* cubic Mg2Si(111) surface, film thickness 7.3 Å: r2SCAN+rVV10 ionization energy 3.50 eV
* Fe2Ge, (10-10) surface slab, approx. thickness 11 Å, Ni instead of the outermost Fe: HSE12s net moment 1.74 μB/atom